monoclinic TeSe5 (C2), H interstitial (H_i) by the study of a defect (r2SCAN+rVV10, against HSE06's band edges) => defect formation enthalpy at mid-gap E_F under the growth conditions most favourable to the defect 1.59 eV
monoclinic GaAgLi2SiS5 (P2_1), P dopant on a S site (PS) by the study of a defect (r2SCAN, against HSE06's band edges) => defect formation enthalpy at mid-gap E_F under the growth conditions most favourable to the defect 1.09 eV
h-boron nitride (P6_3/mmc), C dopant on a N site (CN) by the study of a defect (r2SCAN+rVV10, against HSE06's band edges) => defect formation enthalpy at mid-gap E_F under the growth conditions most favourable to the defect 1.56 eV
orthorhombic lanthanum oxide fluoride (LaOF) (Pnma), Na interstitial (Na_i) by the study of a defect (r2SCAN, against HSE06's band edges, with one trapped carrier's self-interaction removed) => defect formation enthalpy at mid-gap E_F under the growth conditions most favourable to the defect 1.69 eV, formation energy of interstitial Na at mid-gap, referenced to elemental Na 1.69 eV
monoclinic ZrPtBa3Se3S3 (Cc), K dopant on a Ba site (KBa) by the study of a defect (r2SCAN, against HSE06's band edges, with one trapped carrier's self-interaction removed) => defect formation enthalpy at mid-gap E_F under the growth conditions most favourable to the defect 0.02 eV
La4Mg3W3O18 (P-1), Cd on La's site by the study of a defect (r2SCAN, against HSE06's band edges, with one trapped carrier's self-interaction removed) => defect formation enthalpy at mid-gap E_F under the growth conditions most favourable to the defect 0.60 eV
rhombohedral PrKSe2 (R-3m), As dopant on a Se site (AsSe) by the study of a defect (r2SCAN+rVV10, against HSE06's band edges, with one trapped carrier's self-interaction removed) => defect formation enthalpy at mid-gap E_F under the growth conditions most favourable to the defect 1.03 eV
Ga2BAs3 (Cmc21), interstitial H by the study of a defect (r2SCAN, against HSE06's band edges) => defect formation enthalpy at mid-gap E_F under the growth conditions most favourable to the defect 1.69 eV
orthorhombic BeCN2 (Cmc2_1), H interstitial (H_i) by the study of a defect (r2SCAN+rVV10, against HSE06's band edges) => defect formation enthalpy at mid-gap E_F under the growth conditions most favourable to the defect 0.55 eV
cubic Mg7GeSe2S6 (Fm-3m), P dopant on a S site (PS) by the study of a defect (r2SCAN+rVV10, against HSE06's band edges, with one trapped carrier's self-interaction removed) => defect formation enthalpy at mid-gap E_F under the growth conditions most favourable to the defect 0.96 eV
monoclinic BeAgLiGeS4 (Pc), Ga dopant on a Ge site (GaGe) by the study of a defect (r2SCAN, against HSE06's band edges, with one trapped carrier's self-interaction removed) => defect formation enthalpy at mid-gap E_F under the growth conditions most favourable to the defect 0.04 eV
orthorhombic Be2CdSe3 (Cmc2_1), Li dopant on a Be site (LiBe) by the study of a defect (r2SCAN, against HSE06's band edges, with one trapped carrier's self-interaction removed) => defect formation enthalpy at mid-gap E_F under the growth conditions most favourable to the defect -0.19 eV
CdIr2S4 (Fd-3m), interstitial H by the study of a defect (r2SCAN, against HSE06's band edges) => defect formation enthalpy at mid-gap E_F under the growth conditions most favourable to the defect 2.12 eV, formation energy of interstitial H⁺ with the Fermi level at the valence band maximum 1.05 eV
triclinic Ga2Zn2S5 (P1), antisite Zn on the Ga sublattice (ZnGa) by the study of a defect (r2SCAN, against HSE06's band edges, with one trapped carrier's self-interaction removed) => defect formation enthalpy at mid-gap E_F under the growth conditions most favourable to the defect -0.33 eV
orthorhombic MgLiTeBr (Pca2_1), Se dopant on a Br site (SeBr) by the study of a defect (r2SCAN+rVV10, against HSE06's band edges, with one trapped carrier's self-interaction removed) => defect formation enthalpy at mid-gap E_F under the growth conditions most favourable to the defect 0.28 eV
T2-MgAl2C2 (P-3m1), B on C's site by the study of a defect (r2SCAN+rVV10, against HSE06's band edges) => defect formation enthalpy at mid-gap E_F under the growth conditions most favourable to the defect 1.15 eV